DFT results

We ran PBEsol on neutral cobalt on the aluminum site (CoAl) (next to 6 Al and 4 Co) in HfCo4Al8 (space group C2/m, monoclinic) (26-site supercell, all Δμ = 0 relative to the elemental phases) and found that its formation energy is 0.46 eV.
When the (001) InI surface (space group Cmcm, orthorhombic) (14.1 Å slab) is calculated with PBEsol, the surface energy is 0.19 J/m2.
When MgZrTiO5 (space group Amm2, orthorhombic) is calculated with LAK (remark: doubtful: it includes the strain energy of another functional's geometry), the formation energy is -3.44 eV/atom.
We ran PBEsol on a substitutional lithium impurity at the palladium site (LiPd) in PdNiSi2 (space group Pmc21, orthorhombic) (12.5% Li doping) and found that its density of states within about 0.4 eV of the Fermi level is 0.286 states/eV per atom.
In experiments on FeCl2 (hexagonal, R-3m), the ordered moment is 4.4 μB (for Fe, neutron diffraction). We ran LDA on CdI2-type FeCl2 and found that its density of states within about 0.2 eV of the Fermi level is 0.828 states/eV per atom, its mean Fermi velocity is 1.381 10⁵ m/s, its spin polarisation near the Fermi level is -100 % and its largest spin moment on one atom is 3.387 μB.
When the (111) Co3Au surface (space group Pm-3m, cubic) (8.4 Å slab) is calculated with PBE (remark: doubtful: it includes the strain energy of another functional's geometry), the surface energy is 1.44 J/m2.
When O substituting for N (site 1 of 6) in YAl3In2N6 (space group P3m1) (1 in 24) is calculated with HSEsol, the theoretical widest gap near the Fermi level is 1.757 eV and the theoretical gap between filled and empty levels is 0.000 eV.
When the (11-20) ZnSnBi2 surface (space group R3m, rhombohedral) (4.7 Å slab) is calculated with PBE, the theoretical smallest direct gap is 0.586 eV.